1. cubic Pb$_2$CoWS$_6$ [No. 225], at 8 GPa: DFT-PBE magnetic moment per atom 0.11 μB/atom
2. tetragonal BaPbSn$_2$O$_6$ [No. 123], +1% uniaxial strain along [001], other dimensions held: DFT-PBE (remark: doubtful) hole conductivity effective mass (directional harmonic mean) 1.486 m_e
3. CaNiSi$_2$O$_6$ clinopyroxene: HSEsol magnetic moment per atom 0.20 μB/atom
4. trigonal ordered In$_{0.75}$Ga$_{0.25}$Se [No. 156]: r2SCAN+D3(BJ) hole conductivity effective mass (directional harmonic mean) 0.196 m_e
5. WMoS3Se [Cm], -2% biaxial strain in the (100) plane: GFN1-xTB (tight binding) (remark: doubtful) electron band mass 0.82 m_e
6. monoclinic AuSi$_2$Sb$_2$ [No. 15]: DFT-PBEsol E$_f$ 0.12 eV per atom
7. trigonal ordered Ge$_{0.25}$Si$_{0.75}$ [No. 156], +2% biaxial strain in the (10-10) plane, other dimensions held: DFT (r2SCAN) computed bandgap 0.42 eV
8. FeCo2Si [Fm-3m], +0.5% biaxial strain in the (001) plane: DFT-PBE (remark: doubtful) DOS near E$_F$ (about ±0.2 eV) 0.750 states/eV per atom, spin polarization ratio near the Fermi energy -52.43 %
9. orthorhombic Si$_2$SnGeO$_8$ [No. 35]: DFT (LDA) (remark: doubtful: it includes the strain energy of another functional's geometry) E$_f$ -2.53 eV per atom
10. trigonal SiC (silicon carbide) [No. 156]: DFT-PBE computed min. direct gap 2.246 eV; vs lab value: SiC (3C, F-43m): smallest direct gap = 6.0 eV (298 K)
11. ZrO2 [P42/nmc], +1% biaxial strain in the (110) plane: DFT-PBEsol lowest zone-center optical phonon frequency (negative if imaginary) 95.45 cm^-1, average electronic part of the relative permittivity 5.571, long-wavelength refractive index n$_∞$ averaged over polarisation directions 2.360; vs lab value: ZrO2 (tetragonal, P42/nmc): refractive index = 2.05 (film, visible region, approximate); unstrained ZrO2 (tetragonal, P42/nmc): electronic permittivity = 4.9 (orientation average)
12. SnSi2C3 [Cm]: DFT-PBEsol volumetric mass density 3.755 g/cc, average distance from each atom to its closest neighbor 1.772 Å, cell length a 21.06 Å, length of lattice vector b 2.639 Å, lattice constant c 6.927 Å, conventional unit-cell parameter β 104.3 deg
13. orthorhombic WTiO$_4$ [No. 31], +2% biaxial strain in the (001) plane: PET-OMAD-S (machine-learned potential) E(ε) − E(0) 7.527 meV atom⁻¹, mean in-plane stress (negative in compression) 5.363 GPa
14. monoclinic FeGeO$_3$ (iron metagermanate) [No. 15]: DFT (LDA) DOS near E$_F$ (about ±0.4 eV) 0.178 states/eV per atom, spin polarization ratio near the Fermi energy -95.94 %, maximum atom-resolved spin moment 3.694 μ_B
15. hexagonal Zr$_3$W$_2$Si$_3$ [No. 193]: PET-OMat-S (machine-learned potential) atomic volume 17.1 Å3/atom
16. trigonal MoReS$_3$Se [No. 156]: MACE-MPA-0 (machine-learned potential) (remark: doubtful: it includes the strain energy of another functional's geometry) E$_f$ -0.51 eV per atom